Simulation summary

Crystal & System & Method & Remark & Kinetic energy of the reflected krypton atom [eV] & Percentage of initial kinetic energy retained by the reflected krypton [%] & Angle between the outgoing direction of the reflected Kr and the surface normal [degrees] & Total scattering angle of reflected Kr with respect to the incident beam direction [degrees] \\
\hline
pristine Cu(111) & one impact of a neutral 25 eV Kr atom, normal incidence, impact line 0.71 Å from one top Cu atom and 1.90 Å from another top Cu atom, slab at 0 K & r2SCAN molecular dynamics & one trajectory, not a mean & 1.29 & 5.2 & 1 & 179 \\